Simulation summary

We ran DFT (r2SCAN) on orthorhombic TiRh (No. 51) and found that its density of states within about 0.4 eV of the Fermi level is 0.920 states/eV per atom, its shear modulus (Hill average) is 59.72 GPa, its Young's modulus (Hill average) is 163.2 GPa, its Poisson's ratio (Hill average) is 0.366, its longitudinal speed of sound in a polycrystal is 5.765 km/s and its transverse speed of sound in a polycrystal is 2.650 km/s.
We ran DFT (LDA) on orthorhombic Au2SnSb (No. 26) and found that its density of states within about 0.4 eV of the Fermi level is 0.414 states/eV per atom.
We ran MS-PBEl on Ca6CrSO7 (F-43m) (remark: doubtful: the average over energy may be far from the value at the Fermi level itself, and can even change the other way) and found that its density of states within about 0.4 eV of the Fermi level is 0.272 states/eV per atom.
When orthorhombic Fe5CoAl2 (No. 55) is calculated with DFT (PBEsol), the density of states within about 0.4 eV of the Fermi level is 0.807 states/eV per atom, the spin polarisation near the Fermi level is -37.25 % and the largest spin moment on one atom is 2.455 μB.
When monoclinic OsInO4 (No. 14) is calculated with DFT (PBEsol), the density of states within about 0.4 eV of the Fermi level is 0.593 states/eV per atom, the spin polarisation near the Fermi level is -3.90 % and the largest spin moment on one atom is 0.281 μB.
When C14H14N4Se6 (P-1) is calculated with r2SCAN+D3(BJ), the density of states within about 0.4 eV of the Fermi level is 0.129 states/eV per atom.
When monoclinic Sn4PbHgSe6 (No. 12) is calculated with DFT (LDA), the density of states within about 0.4 eV of the Fermi level is 0.270 states/eV per atom.
We ran DFT (r2SCAN) on HfZr2Pd4As4 (Pm) (remark: doubtful: the average over energy may be far from the value at the Fermi level itself, and can even change the other way) and found that its density of states within about 0.4 eV of the Fermi level is 0.203 states/eV per atom.
When cubic Co3Si (No. 221) (ferromagnetic) is calculated with DFT (PBEsol), the density of states within about 0.4 eV of the Fermi level is 1.461 states/eV per atom, the spin polarisation near the Fermi level is -25.56 % and the largest spin moment on one atom is 0.371 μB.
We ran DFT (r2SCAN) on tetragonal Fe4CoNi15 (No. 123) (-3% [110] uniaxial strain) and found that its density of states within about 0.4 eV of the Fermi level is 0.701 states/eV per atom, its spin polarisation near the Fermi level is -60.44 %, its largest spin moment on one atom is 3.195 μB, its energy relative to the unstrained cell is 10.66 meV/atom and its uniaxial stress, positive in tension is -10.87 GPa.
We ran hybrid DFT (HSE06) on MnCu2Zn (P4/mmm) (-1.5% biaxial strain in the (001) plane) and found that its density of states within about 0.4 eV of the Fermi level is 0.283 states/eV per atom and its largest spin moment on one atom is 4.161 μB.
When Fe2InSi (P4/mmm) (spins ferromagnetic) is calculated with HISS, the density of states within about 0.4 eV of the Fermi level is 0.316 states/eV per atom, the spin polarisation near the Fermi level is -35.06 % and the largest spin moment on one atom is 2.417 μB.
When triclinic Ir2RhS8 (No. 2) is calculated with rMS-RPBEl, the density of states within about 0.4 eV of the Fermi level is 0.312 states/eV per atom.
When tetragonal Am (No. 139) is calculated with DFT (PBEsol), the density of states within about 0.4 eV of the Fermi level is 2.076 states/eV per atom and the largest spin moment on one atom is 6.073 μB.
When nickelphosphide (Ni3P) (+2.4% [001] uniaxial strain) is calculated with DFT (r2SCAN), the density of states within about 0.4 eV of the Fermi level is 0.614 states/eV per atom, the energy relative to the unstrained cell is 2.499 meV/atom and the uniaxial stress, positive in tension is 3.285 GPa.
We ran hybrid DFT (HSE06) on orthorhombic AgCuHgGeSe4 (No. 40) and found that its density of states within about 0.4 eV of the Fermi level is 0.268 states/eV per atom.
When rhombohedral La3Co7Pd2 (No. 166) (keeping the La3Ir7Pd2 lattice) is calculated with DFT (LDA), the density of states within about 0.4 eV of the Fermi level is 1.468 states/eV per atom, the spin polarisation near the Fermi level is -62.12 % and the largest spin moment on one atom is 1.318 μB.
We ran BEEF-vdW on hexagonal V5Ge3 (No. 193) and found that its density of states within about 0.4 eV of the Fermi level is 0.996 states/eV per atom, its spin polarisation near the Fermi level is 3.07 % and its largest spin moment on one atom is 0.331 μB.
When orthorhombic V3ReS6Se2 (No. 44) (keeping the Ta3ReS6Se2 lattice) is calculated with r2SCAN+D3(BJ), the density of states within about 0.4 eV of the Fermi level is 0.218 states/eV per atom, the spin polarisation near the Fermi level is 5.94 % and the largest spin moment on one atom is 1.170 μB.
When W2V2S5Te3 (Pm) (-0.75% biaxial strain in the (100) plane) is calculated with DFT (LDA), the density of states within about 0.4 eV of the Fermi level is 0.556 states/eV per atom.
We ran DFT (PBEsol) on Mn16SiGe (C2/m) and found that its density of states within about 0.4 eV of the Fermi level is 1.244 states/eV per atom.
We ran DFT (PBEsol) on URuB4 (Cmmm) (remark: doubtful: the average over energy may be far from the value at the Fermi level itself, and can even change the other way) and found that its density of states within about 0.4 eV of the Fermi level is 0.907 states/eV per atom.
We ran hybrid DFT (HSE06) on orthorhombic Ca8Pd5AuZn2 (No. 42) (Fmm2 ordered phase, 33% dissimilar pairs) and found that its density of states within about 0.4 eV of the Fermi level is 0.371 states/eV per atom.
We ran DFT (LDA) on VNbO4 (Cmm2) (spins up-up-down) and found that its density of states within about 0.4 eV of the Fermi level is 0.650 states/eV per atom, its spin polarisation near the Fermi level is 17.18 %, its largest spin moment on one atom is 1.125 μB and its energy relative to the parallel start is 39.24 meV per V atom.